Calculated properties

low-density amorphous structure of InGaZnO4 at 5.24 grams per cubic centimetre, nearest metal to an H on metal at an O vacancy holding two H (charge 0) / r2SCAN ΔSCF (remark: not checked against measurements; a learned potential made the glass; most sites include a lasting rearrangement of the glass) / site-averaged Zn 2p CLS (5 Zn sites, site BE minus mean Zn BE in the defect-free film): 0.07 eV / minimum Zn 2p core-level binding-energy shift over 5 Zn sites (relative to the Zn mean in the defect-free film): -0.29 eV / Zn 2p chemical shift with respect to the average Zn 2p binding energy in the defect-free film, highest of 5 sites where that atom is zinc: 0.67 eV / 1σ of the Zn 2p CLS (N = 5 sites with Zn as that atom): 0.37 eV
dissociative (e,2e) reaction of gas-phase NHCl leading to neutral NCl and the H⁺ ion / PBE0-D3(BJ)//ωB97X-D3(BJ) (remark: not checked against measurements) / thermodynamic threshold (T = 0 K): 16.86 eV
bare Ru(0001), C atom (bonded to 3 H and N; C-N 1.44 Å; one of 4 alike) of intact adsorbed Sn(NMe2)4, coverage 0.99 per nm² / RPBE ΔSCF on r2SCAN+rVV10 geometries (remark: not checked against measurements; partly dissociated, with a bond stretched by over 18%; at best metastable, as a reacted form is lower) / vacuum-referenced C 1s binding-energy shift (using the adsorbate-free surface work function) relative to C bonded to 3 H and N in gaseous Sn(NMe2)4: -1.26 eV
electron-induced cleavage of a free Sb(SH)2 molecule into neutral Sb(SH), the SH⁺ fragment ion and 2 outgoing electrons / CCSD(T)//ωB97X-D3(BJ) (remark: not checked against measurements) / thermodynamic threshold (T = 0 K): 12.72 eV
aqueous cleavage of the Si-O bond of SiF3-OAs(OH)2 (a cluster model of arsenic-doped oxide) by water (helped by H3PO4), microsolvated by 3 extra waters, 1 mol/L etchant, associative route / ωB97M-V/SMD//B3LYP-D4 (remark: this method missed its lab check) / Gibbs energy of activation at 25 °C taken as the largest increase from the reactants or any preceding minimum: 40.0 kJ/mol / common logarithm of the transition-state theory (TST) rate per bond per second in 1 molar etchant at 25 °C: 5.8 / per-bond log_10(k_TST/L mol⁻¹ s⁻¹) at 25 °C in the dilute limit: 5.8
Ir5/Ir(111), energetically preferred flat adsorption geometry / r2SCAN+rVV10 / shortest Ir-Ir bond length in the cluster: 2.54 Å / nearest-neighbor distance to a surface Ir atom: 2.53 Å / net Bader charge of the cluster: -0.17 e / net spin magnetization of the cluster by Hirshfeld partitioning: 3.3 μB / E_adh, frozen free-cluster reference (positive = bound): 15.31 eV
hydroxylated (0001) surface of α-Al2O3 with a bridging OH density of 15.3 nm⁻², intact adsorbed TaF5, 0.73 nm⁻² coverage / r2SCAN on r2SCAN+rVV10 geometries (remark: a bond of the surface opens) / adsorbate-induced vacuum level shift relative to the adsorbate-free surface: 1.15 eV
methylated amorphous SiO2 with 2.8 Si-CH3/nm² and 1.4 OH/nm² (model of SiOCH), reaction O-H* + Ru(EtCp)2 → O-Ru(EtCp)* + EtCpH (Ru(EtCp)2 = bis(ethylcyclopentadienyl)ruthenium) at a full inhibitor layer of HCOOH (bound by HCOOH + OH* → CHO2* + H2O; 1.4 per nm²), less one molecule per cell,, cell footprint 1.45 nm² / r2SCAN+rVV10 (remark: one patch of a glass that a learned potential made; the slab may have a lower form) / partial charge of the reacting O atom at the transition state from Bader analysis: -1.45 e / partial charge of the reacting H atom at the transition state from Bader analysis: 0.42 e / partial charge of the reacting Ru atom at the transition state from Bader analysis: 0.81 e / partial charge of the reacting C atom at the transition state from Bader analysis: -0.18 e
aqueous cleavage of the Ge-Ge bond of Ge(GeH3)(OH)2-GeH3 (a cluster model of germanium) by F⁻ with NH4⁺, microsolvated by 3 additional H2O, c(preassociated etchant) = 1 mol/L, associative path / r2SCAN-D4/SMD//B3LYP-D4 (remark: this method missed its lab check; the change with temperature is unreliable; ωB97M-V's barriers for Ge and SiGe are far above those from measured etch rates) / log10 of the per-bond transition state theory rate in s⁻¹ at 80 °C with 1 M preformed etchant complex: -4.2
sinoite (Si2N2O), missing nitrogen atom, charge +1, atom: N with 3 Si at 1.70 to 1.75 Å, 2.7 Å from the defect / PBEsol ΔSCF on r2SCAN geometries (remark: such values missed their lab check) / N 1s core-level shift relative to the perfect crystal: 0.82 eV
dissociative (e,2e) reaction of gas-phase GaH(OH)2 leading to neutral Ga(OH)2 and the H⁺ ion / CCSD(T)//ωB97X-D3(BJ) (remark: not checked against measurements) / thermodynamic threshold (T = 0 K): 17.04 eV
gaseous AlMe2(NEtMe) / PBE0-D3(BJ) / Al-C internuclear separation (center-ligand): 1.956 Å / Al-N internuclear separation (center-ligand): 1.781 Å / intrinsic atomic orbital partial charge on the central aluminum: 1.14 e / QTAIM charge on the central Al: 2.33 e
gas-phase ion-pair formation e⁻ + Zr(NMe2)(OH)2 → Zr(NMe2)(OH)⁺ + OH⁻ + e⁻ / CCSD(T)//ωB97X-D3(BJ) (remark: not checked against measurements) / thermodynamic threshold (T = 0 K): 9.67 eV
Al–Cr pair (neutral atoms, isolated), lowest electronic state found, positive when Cr carries the partial positive charge / scalar-relativistic r2SCAN / dipole moment with the atoms 0.15 Å apart: -1.92 D / dipole moment with the atoms 0.2 Å apart: 1.77 D / dipole moment with the atoms 0.25 Å apart: 2.22 D / dipole moment with the atoms 0.3 Å apart: 2.65 D / dipole moment with the atoms 0.35 Å apart: 5.47 D / dipole moment with the atoms 0.4 Å apart: 5.27 D
Cl⁻ + SnCl2(OAc)⁺ ion-pair channel of gas-phase SnCl3(OAc) under electron impact / r2SCAN-D4//ωB97X-D3(BJ) (remark: not checked against measurements) / thermodynamic threshold (T = 0 K): 7.59 eV
La2Rh3Si5 in Ibam, r2SCAN structure, axes c < a < b / LAK / average Fermi velocity: 3.46 ×10⁵ m/s
gas-phase ligand exchange Ru(Me-amd)2(CO)2 + Al(CH3)3 → Ru(Me-amd)(CH3)(CO)2 + Al(Me-amd)(CH3)2, Me-amd: N,N'-dimethylacetamidinate / ωB97X-V / length of the newly formed Ru–C bond in the first product: 2.06 Å / Mayer bond index for the Ru-C bond formed in the first product: 1.10 / Hirshfeld charge of Ru in the first product: 0.40 e
the reaction HN(CH3)2* → N(CH3)2* + H* on Si-terminated HfSi(210) (axes b < c < a) / r2SCAN+rVV10//rev-vdW-DF2 (remark: not checked against measurements) / reaction energy at infinite separation of the adsorbed species: 0.51 eV
clean (001) surface of C54-type TiSi2, tricarbonyl(trimethylenemethane)ruthenium adsorbed on a full inhibitor layer of trimethoxy(propyl)silane (bound by Si(nPr)(OMe)3 → SiC5H13O2* + CH3O*; 1.3 per nm²), cell footprint 1.57 nm² / transition-state theory on rev-vdW-DF2//r2SCAN+rVV10 (remark: not checked against measurements; the slab has a lower form; with estimated vibrations) / log10 of the first-order rate constant for molecular desorption in s⁻¹ at 150 °C: 12.6
amorphous HfO2 surface with an OH density of 6.7 nm⁻², reaction O-H* + HfCp(NMe2)3 → O-Hf(C5H5)(NMe2)2* + HNMe2 (HfCp(NMe2)3 = (cyclopentadienyl)tris(dimethylamido)hafnium) at a full inhibitor layer of benzenethiol (bound by PhSH + OH* → C6H5S* + H2O; 4.2 per nm²), cell footprint 1.19 nm² / r2SCAN+rVV10 (remark: a surface atom is drawn up, over an unknown barrier; an unconfirmed saddle; one patch of a glass that a learned potential made) / partial charge of the reacting H atom at the transition state from Bader analysis: 0.60 e / partial charge of the reacting Hf atom at the transition state from Bader analysis: 2.41 e / partial charge of the reacting N atom at the transition state from Bader analysis: -1.21 e
(Sc, P) co-doped rutile TiO2 with 1 Sc and 1 P on Ti sites in 8 formula units, lowest-energy config. found, stress = 0, SG Cm, ideal rutile axes, a ≤ b / PBEsol on r2SCAN+rVV10 geometries (remark: this method missed its lab check) / aa component of the electronic dielectric tensor: 6.05 / bb component of the electronic dielectric tensor: 6.05 / electronic (ion-clamped) permittivity along c: 7.41
the gas-phase dissociative electron attachment e⁻ + Se(OH)(OiPr) → Se(OH)⁻ + OiPr / PBE0-D3(BJ)//ωB97X-D3(BJ) (remark: not checked against measurements) / thermodynamic threshold (T = 0 K): 0.72 eV
monoclinic ZrO2, defect pair of a missing oxygen atom and a hydrogen interstitial, charge -2, spin 1/2, on the O site with 4 Zr at a mean 2.21 Å, about C1 symmetry, nucleus: Zr with 1 H at 1.98 Å and 6 O at 2.12 to 2.31 Å, 3.28 Å from the atom with the most spin / DFT-HSE06 / N↑ − N↓ in the atom's Voronoi cell: 0.140 electrons / l = 0 projected spin population in the atom's PAW sphere: 0.010 electrons / p-orbital spin population in the atom's PAW sphere: 0.001 electrons / d-orbital spin population in the atom's PAW sphere: 0.082 electrons / Nf↑ − Nf↓ in the atom's PAW sphere: 0.001 electrons
La_Hf–V_O pair at the 180° domain wall lying in the (100) plane of the polar o-phase (Pca2₁) of HfO2, defect complex of charge +1 at (0.5, 0, 0.5) and (0.25, -0.25, 0.75) in the paraelectric parent cell, 3-coordinated O site, one per 51 Å² of wall, tetragonal pattern unreversed, polar layers unshifted, oxygen staying within its cation tetrahedron as the wall advances / PBEsol on r2SCAN+rVV10 geometries (remark: not checked against measurements; depends on the cell's width) / clean-wall barrier for an equal wall area: 0.321 eV